{"formula": "Ru₂MgP₂", "sg": "I4/mmm, tetragonal", "xc": "r2SCAN", "intensity reflection coefficient at 450 nm [%]": 45, "intensity reflection coefficient at 550 nm [%]": 41, "intensity reflection coefficient at 633 nm [%]": 40, "intensity reflection coefficient at 650 nm [%]": 40}